(H5O2)(BF4) (P21/c) was studied in r²SCAN+rVV10, where its B/G ratio equals 2.14, its vl equals 4.12 km/s, its transverse speed of sound equals 2.21 km/s, its average sound velocity equals 2.47 km/s, its characteristic Debye temperature Θ equals 357 K and its glass limit of κ_lat equals 1.1 W/m·K. Ca2AgSn2 (C2/m) was studied in DFT-r2SCAN (remark: metallic, and in good metals electrons carry most of the heat), where its B/G ratio equals 1.65, its vl equals 4.11 km/s, its transverse speed of sound equals 2.38 km/s, its average sound velocity equals 2.64 km/s, its characteristic Debye temperature Θ equals 262 K and its glass limit of κ_lat equals 0.55 W/m·K. Within DFT-r2SCAN, Ba3TaN3Cl2 (No. 185) is found to have a B/G ratio of 1.96, a vl of 4.19 km/s, a transverse speed of sound of 2.31 km/s, an average sound velocity of 2.57 km/s, a characteristic Debye temperature Θ of 268 K and a glass limit of κ_lat of 0.60 W/m·K. C4H16N2O8S2Zn (No. 12) was studied in r²SCAN+rVV10, where its B/G ratio equals 3.12, its vl equals 3.87 km/s, its transverse speed of sound equals 1.84 km/s, its average sound velocity equals 2.07 km/s, its characteristic Debye temperature Θ equals 294 K and its glass limit of κ_lat equals 0.96 W/m·K. MnPd8Cu2 (C2/m) was studied in DFT-r2SCAN (remark: metallic, and in good metals electrons carry most of the heat), where its B/G ratio equals 3.10, its vl equals 4.75 km/s, its transverse speed of sound equals 2.26 km/s, its average sound velocity equals 2.54 km/s, its characteristic Debye temperature Θ equals 311 K and its glass limit of κ_lat equals 0.87 W/m·K. Within DFT-r2SCAN, K2VO2F3 (No. 62) is found to have a B/G ratio of 1.81, a vl of 4.69 km/s, a transverse speed of sound of 2.65 km/s, an average sound velocity of 2.95 km/s, a characteristic Debye temperature Θ of 359 K and a glass limit of κ_lat of 0.93 W/m·K. the bismuth tin selenide BiSn3Se6 (No. 11) was studied in r²SCAN+rVV10 (remark: metallic, and in good metals electrons carry most of the heat), where its B/G ratio equals 2.18, its vl equals 2.85 km/s, its transverse speed of sound equals 1.52 km/s, its average sound velocity equals 1.70 km/s, its characteristic Debye temperature Θ equals 167 K and its glass limit of κ_lat equals 0.36 W/m·K. Within DFT-r2SCAN, La4AgZn intermetallic (No. 123) (remark: metallic, and in good metals electrons carry most of the heat) is found to have a B/G ratio of 1.70, a vl of 3.16 km/s, a transverse speed of sound of 1.81 km/s, an average sound velocity of 2.01 km/s, a characteristic Debye temperature Θ of 191 K and a glass limit of κ_lat of 0.38 W/m·K. Within r²SCAN+U, the nickel iron tantalum oxide Ni2FeTaO6 (No. 146) is found to have a B/G ratio of 2.39, a vl of 6.60 km/s, a transverse speed of sound of 3.42 km/s, an average sound velocity of 3.83 km/s, a characteristic Debye temperature Θ of 521 K and a glass limit of κ_lat of 1.6 W/m·K. the scandium gold sulfide Sc2AuS (No. 63) was studied in DFT-r2SCAN (remark: metallic, and in good metals electrons carry most of the heat), where its B/G ratio equals 2.37, its vl equals 4.91 km/s, its transverse speed of sound equals 2.55 km/s, its average sound velocity equals 2.85 km/s, its characteristic Debye temperature Θ equals 317 K and its glass limit of κ_lat equals 0.78 W/m·K. Within DFT-r2SCAN, Sc2TiIn3 (Cmmm) (remark: metallic, and in good metals electrons carry most of the heat) is found to have a B/G ratio of 1.54, a vl of 4.82 km/s, a transverse speed of sound of 2.85 km/s, an average sound velocity of 3.15 km/s, a characteristic Debye temperature Θ of 339 K and a glass limit of κ_lat of 0.76 W/m·K. C6H16Cl2N2O3 (No. 4) was studied in r²SCAN+rVV10, where its B/G ratio equals 4.77, its vl equals 4.30 km/s, its transverse speed of sound equals 1.74 km/s, its average sound velocity equals 1.97 km/s, its characteristic Debye temperature Θ equals 275 K and its glass limit of κ_lat equals 0.95 W/m·K. Within DFT-r2SCAN, Pt2ZnAl intermetallic (No. 139) (remark: metallic, and in good metals electrons carry most of the heat) is found to have a B/G ratio of 2.58, a vl of 4.70 km/s, a transverse speed of sound of 2.38 km/s, an average sound velocity of 2.66 km/s, a characteristic Debye temperature Θ of 327 K and a glass limit of κ_lat of 0.90 W/m·K. Within DFT-r2SCAN, NbCuGaAl intermetallic (No. 47) (remark: metallic, and in good metals electrons carry most of the heat) is found to have a B/G ratio of 1.65, a vl of 6.18 km/s, a transverse speed of sound of 3.58 km/s, an average sound velocity of 3.97 km/s, a characteristic Debye temperature Θ of 483 K and a glass limit of κ_lat of 1.2 W/m·K. Within r²SCAN+rVV10, C5H9NO2 (No. 19) is found to have a B/G ratio of 2.31, a vl of 4.62 km/s, a transverse speed of sound of 2.42 km/s, an average sound velocity of 2.71 km/s, a characteristic Debye temperature Θ of 410 K and a glass limit of κ_lat of 1.4 W/m·K. VNi5 (C2/m) was studied in DFT-r2SCAN (remark: metallic, and in good metals electrons carry most of the heat), where its B/G ratio equals 2.33, its vl equals 6.42 km/s, its transverse speed of sound equals 3.36 km/s, its average sound velocity equals 3.75 km/s, its characteristic Debye temperature Θ equals 507 K and its glass limit of κ_lat equals 1.5 W/m·K. Ti2MnFe intermetallic (No. 225) was studied in DFT-r2SCAN (remark: metallic, and in good metals electrons carry most of the heat), where its B/G ratio equals 1.23, its vl equals 4.42 km/s, its transverse speed of sound equals 2.76 km/s, its average sound velocity equals 3.04 km/s, its characteristic Debye temperature Θ equals 375 K and its glass limit of κ_lat equals 0.95 W/m·K. Within DFT-r2SCAN, Sr2Pd2Au intermetallic (No. 71) (remark: metallic, and in good metals electrons carry most of the heat) is found to have a B/G ratio of 2.76, a vl of 3.49 km/s, a transverse speed of sound of 1.73 km/s, an average sound velocity of 1.94 km/s, a characteristic Debye temperature Θ of 200 K and a glass limit of κ_lat of 0.46 W/m·K. Within DFT-r2SCAN, the yttrium magnesium cobalt carbide Y2MgCoC (No. 123) (remark: metallic, and in good metals electrons carry most of the heat) is found to have a B/G ratio of 1.57, a vl of 5.76 km/s, a transverse speed of sound of 3.38 km/s, an average sound velocity of 3.75 km/s, a characteristic Debye temperature Θ of 418 K and a glass limit of κ_lat of 0.98 W/m·K. Within DFT-r2SCAN, Li2CaSiO4 (No. 121) is found to have a B/G ratio of 1.70, a vl of 7.86 km/s, a transverse speed of sound of 4.51 km/s, an average sound velocity of 5.01 km/s, a characteristic Debye temperature Θ of 687 K and a glass limit of κ_lat of 2.0 W/m·K. the scandium tantalum oxide ScTaO4 (No. 30) was studied in DFT-r2SCAN, where its B/G ratio equals 2.34, its vl equals 6.51 km/s, its transverse speed of sound equals 3.39 km/s, its average sound velocity equals 3.80 km/s, its characteristic Debye temperature Θ equals 499 K and its glass limit of κ_lat equals 1.4 W/m·K. Within DFT-r2SCAN, V2RhPt3 intermetallic (No. 25) (remark: metallic, and in good metals electrons carry most of the heat) is found to have a B/G ratio of 2.25, a vl of 5.11 km/s, a transverse speed of sound of 2.70 km/s, an average sound velocity of 3.02 km/s, a characteristic Debye temperature Θ of 370 K and a glass limit of κ_lat of 0.99 W/m·K. Sc5Al intermetallic (No. 65) was studied in DFT-r2SCAN (remark: metallic, and in good metals electrons carry most of the heat), where its B/G ratio equals 1.51, its vl equals 6.22 km/s, its transverse speed of sound equals 3.69 km/s, its average sound velocity equals 4.09 km/s, its characteristic Debye temperature Θ equals 428 K and its glass limit of κ_lat equals 0.94 W/m·K. Within DFT-r2SCAN, the lanthanum copper oxide La3CuO6 (No. 10) is found to have a B/G ratio of 2.41, a vl of 5.57 km/s, a transverse speed of sound of 2.88 km/s, an average sound velocity of 3.22 km/s, a characteristic Debye temperature Θ of 390 K and a glass limit of κ_lat of 1.0 W/m·K.